Calculated properties

Compound  Case  Theory  Remark  Net Ir growth per cycle (100 °C) [atoms/nm²]
thermal ALD cycle Ir(CH₂CHCH₂)₃ / purge / O₃ / purge for Ir on Ir(111)  doses: 10 Pa for 2 s then 100 Pa for 10 s, with 5 s purges  a mean-field microkinetic model on r2SCAN+rVV10//rev-vdW-DF2 (worse than guessing on published processes)  this model missed its lab check; the precursor already loosens a ligand as it lands; the model has no sink for the precursor's carbon, so any that stays limits growth; saturation is unsure, as dense layers rebuild the surface; no growth of Ir, with solid IrO2 favoured; that may be false, as this functional puts deposition too far uphill  0.00